Crystal	Space group	System	Theory	Mean atomic volume [Å^3/atom]
Na3GaI4	I4/mmm	+3% uniaxial strain parallel to [110]	r2SCAN	34.6